α-cristobalite SiO₂(101) surface with 4.9 single silanol groups per nm², band of the antisymmetric C-H stretch of CH3 bonded to Si (6 modes per cell) at the reacting site before the step O-SiMe3* + SiH(NMe2)3 → O-SiH(NMe2)2* + SiMe3(NMe2) (earlier: SiMe3(NMe2) binds at O-H and loses NMe2 as HNMe2), A_cell = 1.6 nm² | r2SCAN+rVV10 (remark: not checked against measurements) | IR intensity per cell with the field normal to the surface 17 km/mol